Computed values

titanium vanadium silicide (Ti₇VSi₈) (space group Pmmm, No. 47), Ge replacing Si (next to 4 Si, 7 Ti and 1 V), on 1 of 16 sublattice sites by DFT-r2SCAN => D(E) averaged from about 0.4 eV below to about 0.4 eV above EF 0.581 states/eV per atom
La2Rh3GaSi4 (space group P-4m2), neutral Si interstitial, 30-atom cell by DFT (LDA) => D(E) averaged from about 0.4 eV below to about 0.4 eV above EF 0.480 states/eV per atom
AgSb3 (space group R-3m), neutral N interstitial, 52-atom cell by DFT-PBEsol => D(E) averaged from about 0.4 eV below to about 0.4 eV above EF 0.449 states/eV per atom
Ta₃MoS₆Se₂ (space group Imm2, No. 44), Nb replacing Ta (next to 4 S and 2 Se), on 1 of 6 sublattice sites by DFT-r2SCAN => D(E) averaged from about 0.4 eV below to about 0.4 eV above EF 0.506 states/eV per atom
L10 FePt (space group P4/mmm, No. 123), In replacing Fe, on 1 of 16 sublattice sites by r2SCAN+rVV10 => D(E) averaged from about 0.4 eV below to about 0.4 eV above EF 0.591 states/eV per atom, electron spin polarization in an energy window around EF -55.03 %, net μ_spin per cell 53.63 μB, largest on-site spin moment 3.323 μB
cobalt palladium nickel silicide (CoPdNiSi₆) (space group P3m1, No. 156), neutral Pd-on-Ni antisite, 36-atom host supercell by DFT-PBEsol => D(E) averaged from about 0.4 eV below to about 0.4 eV above EF 0.203 states/eV per atom
Ta₂Co intermetallic (space group I4/mcm, No. 140), Ge replacing Ta, on 1 of 16 sublattice sites by r2SCAN+rVV10 => D(E) averaged from about 0.4 eV below to about 0.4 eV above EF 0.855 states/eV per atom
MgSc5Pt4 (space group P4/mmm), neutral Sc vacancy (site 2 of 3), 40-atom cell by DFT-PBEsol (remark: doubtful: a label or description may not fit the structure that was computed) => D(E) averaged from about 0.4 eV below to about 0.4 eV above EF 0.701 states/eV per atom
Co₃Cu₄ intermetallic (space group R3, No. 146) by DFT-PBEsol => D(E) averaged from about 0.4 eV below to about 0.4 eV above EF 0.903 states/eV per atom, electron spin polarization in an energy window around EF -62.84 %, largest on-site spin moment 1.516 μB
rubidium niobium chloride (Rb₂NbCl₆) (space group Fm-3m, No. 225), O replacing Cl, on 1 of 24 sublattice sites by DFT-PBEsol => D(E) averaged from about 0.4 eV below to about 0.4 eV above EF 0.667 states/eV per atom
epsilon-Co₃N, Fe replacing Co, on 1 of 18 sublattice sites by DFT-HSE06 => D(E) averaged from about 0.4 eV below to about 0.4 eV above EF 0.125 states/eV per atom, electron spin polarization in an energy window around EF 12.03 %, net μ_spin per cell 38.99 μB, largest on-site spin moment 3.263 μB
TiWRh₃Co₃ intermetallic (space group P-4m2, No. 115), neutral W-on-Rh antisite (next to 4 Co, 4 Rh and 4 Ti), 32-atom host supercell by DFT-PBEsol => D(E) averaged from about 0.4 eV below to about 0.4 eV above EF 0.884 states/eV per atom
Pt₅InBi intermetallic (space group P4/mmm, No. 123) by DFT (LDA) => D(E) averaged from about 0.4 eV below to about 0.4 eV above EF 0.406 states/eV per atom
aluminum boride (AlB₂) (space group P6/mmm, No. 191), Ti replacing Al, on 1 of 24 sublattice sites by DFT-r2SCAN => D(E) averaged from about 0.4 eV below to about 0.4 eV above EF 0.114 states/eV per atom
L21 NbNi₂Sn, Ga replacing Sn, on 1 of 8 sublattice sites by r2SCAN+rVV10 (remark: doubtful) => D(E) averaged from about 0.4 eV below to about 0.4 eV above EF 0.511 states/eV per atom
Co2Al5 (space group P63/mmc), neutral Co vacancy (6-fold site), 28-atom cell by DFT-r2SCAN => D(E) averaged from about 0.4 eV below to about 0.4 eV above EF 0.260 states/eV per atom
TaMoS₂Se₂ (space group P2/m, No. 10) by EV93 => D(E) averaged from about 0.4 eV below to about 0.4 eV above EF 0.495 states/eV per atom
HfTiSn intermetallic (space group P-62m, No. 189) by r2SCAN+SOC => D(E) averaged from about 0.4 eV below to about 0.4 eV above EF 0.630 states/eV per atom
VIr₇ intermetallic (space group Fm-3m, No. 225), neutral vanadium vacancy defect, 32-atom host supercell by DFT-HSE06 => D(E) averaged from about 0.4 eV below to about 0.4 eV above EF 0.635 states/eV per atom
MgVRuCo intermetallic (space group F-43m, No. 216) by MVS => D(E) averaged from about 0.4 eV below to about 0.4 eV above EF 0.442 states/eV per atom
Cu3AsS4 (space group P-43m), Pd substituting for As, 1 in 4 by rev-vdW-DF2 => D(E) averaged from about 0.4 eV below to about 0.4 eV above EF 0.482 states/eV per atom
hexagonal WC (space group P-6m2) by rev-vdW-DF2 => D(E) averaged from about 0.4 eV below to about 0.4 eV above EF 0.155 states/eV per atom
Ta4Cr3 (space group Cmmm), V substituting for Ta (15-fold site), 1 in 16 by OFR2 => D(E) averaged from about 0.4 eV below to about 0.4 eV above EF 0.869 states/eV per atom
Ti2Co3Si (space group P63/mmc) by r2SCAN+rVV10 => D(E) averaged from about 0.4 eV below to about 0.4 eV above EF 0.957 states/eV per atom
TaPd₂ intermetallic (space group Immm, No. 71), Mn replacing Pd, on 1 of 18 sublattice sites by DFT-PBEsol => D(E) averaged from about 0.4 eV below to about 0.4 eV above EF 0.638 states/eV per atom, electron spin polarization in an energy window around EF -8.32 %, net μ_spin per cell 3.243 μB, largest on-site spin moment 3.148 μB
delta-WN (space group P-6m2, No. 187), Co replacing W, on 1 of 18 sublattice sites by rev-vdW-DF2 => D(E) averaged from about 0.4 eV below to about 0.4 eV above EF 0.458 states/eV per atom
AgCu₄ intermetallic (space group I4/mmm, No. 139) by r2SCAN+rVV10 => D(E) averaged from about 0.4 eV below to about 0.4 eV above EF 0.269 states/eV per atom
Ta₇Ir₆ intermetallic (space group R-3m, No. 166) by DFT-r2SCAN => D(E) averaged from about 0.4 eV below to about 0.4 eV above EF 0.781 states/eV per atom
Ti₁₀BC₅Si₄ (space group P2/m, No. 10) by DFT-r2SCAN => D(E) averaged from about 0.4 eV below to about 0.4 eV above EF 0.318 states/eV per atom, Ti₅C₃Si₂–Ti₅B₃Si₂ mixing energy (R-3m endmembers as reference) -7.005 meV per atom
titanium tantalum silicide (TiTaSi) (space group P31m, No. 157), neutral Ta-on-Ti antisite, 27-atom host supercell by DFT-r2SCAN => D(E) averaged from about 0.4 eV below to about 0.4 eV above EF 0.781 states/eV per atom
Sr3Zn3Si2Ge (space group R32) by optPBE-vdW => D(E) averaged from about 0.4 eV below to about 0.4 eV above EF 0.361 states/eV per atom, SrZnSi–SrZnGe mixing energy (P-6m2 endmembers as reference) -0.125 meV per atom
CuAl₇ intermetallic (space group Fm-3m, No. 225), neutral Cu-on-Al antisite (next to 10 Al and 2 Cu), 64-atom host supercell by DFT-r2SCAN => D(E) averaged from about 0.4 eV below to about 0.4 eV above EF 0.358 states/eV per atom